{"formula": "BaZn₂Sb₂", "sg": "Pnma, No. 62", "case": "(100) facet, terminated by Ba over Sb", "xc": "r2SCAN+rVV10", "Ba surface-atom displacement along the outward normal, referenced to the slab center [Å]": -0.55}